Simulation summary

formula	space group	system	theory	acceptor ionization energy (0/-) [eV]	(0/-) charge transition level below the CBM [eV]
K2Ag4S3	C2/m	Ag vacancy, site 4i at 0.49 0 0.62	r²SCAN with HSE06 band edges	0.03	0.85